When ordered SnS0.5Se1.25Te0.25 [#156] is calculated with r2SCAN+D3(BJ), the enthalpy of formation is -0.4 eV/atom.
When AuNi4 [#71] is calculated with MS-B86bl, the D(E) averaged from about 0.4 eV below to about 0.4 eV above EF is 1.119 states/eV per atom, the spin polarisation in the vicinity of the Fermi level is -69.40 % and the maximum atom-resolved spin moment is 0.751 μB.
We ran r2SCAN meta-GGA on VNbZr2C2N2 [#25] (SL with (m, n) = (1, 1)) and found that its crystallographic density Dx is 7.007 g cm⁻³, its average nearest-neighbor distance is 2.197 Å, its lattice constant a is 3.085 Å, its b is 5.350 Å, its c lattice constant is 5.432 Å and its Nb–neighbour distance averaged over the 6 closest atoms is 2.274 Å.
We ran DFT (PBEsol) on NiCoPt4 [#129] and found that its cell volume per atom is 14 Å3/atom.
We ran EV93 on PtTi2 [#139] and found that its theoretical band gap is 0.0 eV.
When AuAgCa4N2 [#38] (SL with (m, n) = (1, 1)) is calculated with r2SCAN meta-GGA, the crystallographic density Dx is 5.121 g cm⁻³, the average nearest-neighbor distance is 2.514 Å, the lattice constant a is 4.912 Å, the b is 3.570 Å, the c lattice constant is 18.24 Å and the Ag–neighbour distance averaged over the 2 closest atoms is 2.829 Å.
We ran DFT (PBEsol) on Bi2CuPtBa2 [#187] and found that its D(E) averaged from about 0.4 eV below to about 0.4 eV above EF is 0.508 states/eV per atom.
When MgSiAsP [I212121] (1 + 1 superlattice) is calculated with SCAN+rVV10, the electron effective mass is 0.34 mₑ.
When SnAg2AsSe2S2 [#1] (SL with (m, n) = (1, 1)) is calculated with optB88-vdW, the theoretical band gap is 0.0 eV.
When Ni4Co3Mo [#139] is calculated with r2SCAN meta-GGA, the cell volume per atom is 11 Å3/atom.
When Ga2PtPdLa2N2 [#115] (SL with (m, n) = (1, 1)) is calculated with r2SCAN meta-GGA, the D(E) averaged from about 0.4 eV below to about 0.4 eV above EF is 0.305 states/eV per atom.
We ran r2SCAN+D3(BJ)-ATM on La3YO [#221] and found that its cell volume per atom is 28 Å3/atom.
We ran r2SCAN meta-GGA on Zn2PdY3 [#123] and found that its D(E) averaged from about 0.4 eV below to about 0.4 eV above EF is 0.618 states/eV per atom.
When AuPdTi [#67] (SL with (m, n) = (2, 2)) is calculated with optPBE-vdW, the enthalpy of formation is -0.6 eV/atom.
When Ta2Rh2CuAu [P4mm] (2 + 2 superlattice) is calculated with DFT (PBEsol), the cell volume per atom is 15 Å3/atom.
Measurements on GeO2 (P42/mnm) find a band gap of 4.68 eV (rutile). We ran DFT (PBEsol) on rutile germanium(IV) oxide [#136] and found that its theoretical band gap is 1.4 eV.
We ran DFT-LDA on ordered Hf0.5Zr0.5B2 [#191] (SL with (m, n) = (1, 1)) and found that its cell volume per atom is 10 Å3/atom.
We ran DFT (PBEsol) on ordered NaCuBr0.5Cl0.5I [#156] (SL with (m, n) = (1, 1)) and found that its enthalpy of formation is -0.9 eV/atom.
When LuSe2 [#129] is calculated with r2SCAN meta-GGA, the enthalpy of formation is -1.6 eV/atom.
We ran LDA+SOC on Hf4CN2 [#119] and found that its D(E) averaged from about 0.4 eV below to about 0.4 eV above EF is 0.485 states/eV per atom.
When MgCaPN3 [#8] (SL with (m, n) = (1, 1)) is calculated with r2SCAN+rVV10, the directionally averaged hole effective mass (harmonic mean) is 2.864 mₑ and the median photon energy of the optical transitions is 8.729 eV.
When NiMnCo2Fe4 [#47] (SL with (m, n) = (1, 1)) is calculated with WC (remark: doubtful: it includes the strain energy of another functional's geometry), the enthalpy of formation is 0.0 eV/atom.
We ran SCAN+rVV10 on FeSrO2 [#63] (remark: doubtful: it includes the strain energy of another functional's geometry) and found that its enthalpy of formation is -2.3 eV/atom.
When Ta2YLaO8 [#8] (SL with (m, n) = (1, 1)) is calculated with DFT (PBEsol), the enthalpy of formation is -3.3 eV/atom.
We ran r2SCAN meta-GGA on SrSe2Te [#113] and found that its enthalpy of formation is -1.1 eV/atom.
We ran r2SCAN meta-GGA on ordered Hf2OsAl1.5In1.5 [#164] (SL with (m, n) = (2, 2)) and found that its cell volume per atom is 18 Å3/atom.
When Cu2MoTi3 [#123] is calculated with HSE06 hybrid DFT, the theoretical band gap is 0.0 eV.
We ran AM05 on Co2Ta [#227] and found that its D(E) averaged from about 0.4 eV below to about 0.4 eV above EF is 1.416 states/eV per atom.
We ran WC on NiCoIr2 [#119] and found that its theoretical band gap is 0.0 eV.
We ran HSE06 hybrid DFT on a sheet of Mn2Ga2Se5 (two layers, parallel, Se over a deeper Se) (remark: doubtful) and found that its theoretical band gap is 0.4 eV.
When Cd2SeS [P3m1] (1 + 1 superlattice) is calculated with PBEsol+D3(BJ), the shear modulus (VRH average) is 14.91 GPa, the aggregate Young's modulus Y (VRH) is 41.41 GPa, the Poisson's ratio (Hill) is 0.388, the polycrystalline longitudinal elastic wave velocity vl is 3.864 km s⁻¹, the shear sound speed (polycrystalline) is 1.651 km s⁻¹ and the ΘD (elastic) is 188.8 K.
We ran r2SCAN meta-GGA on Ru3WTi2Ta2 [#123] (SL with (m, n) = (4, 4)) and found that its D(E) averaged from about 0.4 eV below to about 0.4 eV above EF is 0.602 states/eV per atom.